Pb2 Se1 Te1 (space group #141); rSCAN; V/N: 32.3 A^3/atom
H1 Li2 P1 Sr1 (space group #63); DFT-r2SCAN; transverse elastic wave velocity in the polycrystal: 3.563 km s⁻¹; Debye temperature from elastic constants: 460.9 K
Bi2O2BrI, neutral I-on-Br antisite in a sheet, 24-atom cell; DFT-PBEsol (remark: doubtful); E_vac − E_CBM: 4.83 eV
CdZn3STe3 (space group Cm); DFT-r2SCAN; V/N: 27.7 A^3/atom
Sc4In2O (space group I4/mmm), (001) surface, 22.6 Å film; WC (remark: doubtful: it includes the strain energy of another functional's geometry); surface energy σ: 0.78 J m-2
Al1 Ge2 O6 Ta1 (space group #146), two-dimensional crystal, 1 ML; rev-vdW-DF2; enthalpy of formation: -2.33 eV/atom
TbRh2B2C (space group I4/mmm); PET-OMat-S (machine-learned potential); V/N: 12.4 A^3/atom
Ge1 La2 Ni2 Si1 (space group #99), Cu-for-Si substitution (Cu_Si), substitution level 1/4; DFT-r2SCAN; substitutional energy: 1.68 eV
Tl3 Yb1(111) surface (space group #221), film 10.9 angstroms in thickness; r2SCAN+rVV10; surface energy σ: 0.67 J m-2
Ba2CaRuO6 (space group Fm-3m); DFT (LDA) (remark: not the ground state); average DOS within approximately ±0.4 eV of the Fermi level: 0.576 states/eV per atom; spin polarization near the Fermi level: 12.09 %; max. atomic spin moment ms: 0.460 μ_B
Pt1 Ta5(110) surface (space group #12), film 9.5 angstroms in thickness; r2SCAN+SOC (remark: doubtful: it includes the strain energy of another functional's geometry); surface energy σ: 2.95 J m-2
Mo1 N2 Ti1(10-10) surface (space group #164), film 9.8 angstroms in thickness; DFT (LDA); workfunction: 4.54 eV
Cr3 Hf2 W1 (space group #166); DFT (LDA); average DOS within approximately ±0.4 eV of the Fermi level: 0.718 states/eV per atom
Cd1 Pb1 S2 (space group #12); DFT-PBEsol; enthalpy of formation: -0.54 eV/atom
Co8 Fe2 Mn1 Ni1 (space group #35), neutral Co vacancy (V_Co) (next to 11 Co and 1 Ni), 36-atom supercell, referenced to the pure elements; DFT-PBEsol (remark: doubtful); energy of formation: 2.73 eV
Ga1 In1 S2(100) surface (space group #15), film 11.7 angstroms in thickness; MGGAC; ionization potential: 5.46 eV
Mo1 Nb1 Se2 Te2 (space group #8), two-dimensional crystal, 2L; LDA+SOC; average DOS within approximately ±0.2 eV of the Fermi level: 0.729 states/eV per atom
Li1 N12 Na3 (space group #12); PET-MAD-S 1.6 (machine-learned potential); V/N: 13.2 A^3/atom
Au3Sn2Sb2 (space group C2/m), (110) surface, 4.0 Å film; DFT-PBEsol; surface energy σ: 0.56 J m-2
In1 Li1 O7 P2 (space group #4), Sn-for-In substitution (Sn_In), substitution level 1/4; B1WC; computed largest eigenvalue gap in the neighborhood of the Fermi level: 2.890 eV; computed gap between the highest occupied and lowest unoccupied levels: 1.438 eV; net spin magnetic moment per cell: 1 μ_B; max. atomic spin moment ms: 0.442 μ_B
S7 Se1 Sn3 Ti1 (space group #160), Bi-for-Sn substitution (Bi_Sn), substitution level 1/6; DFT-r2SCAN (remark: doubtful); net spin magnetic moment per cell: 0.474 μ_B; max. atomic spin moment ms: 0.075 μ_B
AgH3NBr (space group P21/m), (010) surface, 8.9 Å film; HISS; computed bandgap energy: 4.29 eV
Heusler TiCu2Al, Re-for-Cu substitution (Re_Cu), 25% Re-doped; HSE12s+SOC; average DOS within approximately ±0.4 eV of the Fermi level: 0.393 states/eV per atom
Si3 Sn1 Ti6 Zr1 (space group #160); DFT-PBEsol; computed bandgap energy: 0.00 eV
La2AgAl7 (space group P4mm), Pb substituting for Al (site 4 of 5), 1 in 28; r2SCAN+SOC (remark: doubtful: it includes the strain energy of another functional's geometry); substitutional energy: 1.01 eV
La2Ir4NiGe3 (space group P-4m2), Pt substituting for Ir (site 2 of 3), 1 in 12; DFT-r2SCAN; substitutional energy: -0.22 eV
ZnInNO (space group Pmc21), neutral In vacancy, 32-atom cell; HISS; computed largest eigenvalue gap in the neighborhood of the Fermi level: 1.355 eV; computed gap between the highest occupied and lowest unoccupied levels: 0.376 eV; net spin magnetic moment per cell: 3 μ_B; max. atomic spin moment ms: 0.794 μ_B
Hf1 N2 Ti1 (space group #194); DFT-HSE06; average DOS within approximately ±0.2 eV of the Fermi level: 0.025 states/eV per atom
Mo1 Ta5 W4 (space group #123); DFT-r2SCAN; enthalpy of formation: -0.12 eV/atom
As1 Fe3(111) surface (space group #221), film 8.3 angstroms in thickness; WC; magnetic moment per atom: 1.68 μB per atom
Rb3NbSeSTe2 (space group Cm); DFT-r2SCAN; B0: 13 GPa
RuRhAlSi (space group F-43m), (110) surface, 10.4 Å film; vdW-DF3-opt1 (remark: doubtful: it includes the strain energy of another functional's geometry); surface energy σ: 1.77 J m-2